Computed values

Within HSE06-D3(BJ)//r2SCAN+rVV10, the reaction H* + H* → H2(g) (recombinative desorption) at neighbouring atoms of two dimers in one row (Si-H and C-H) on Si(001) 2×1 surface without co-adsorbates (surface cell area 2.36 nm²) (remark: not checked against measurements; a state with two lone dangling bonds may have a lower, spin-polarized form) is found to have a reaction energy with products at infinite separation of 2.01 eV, a ΔE(ads. products), pre-desorption reaction energy of 1.94 eV and a desorption energy of the gas-phase product of 0.07 eV.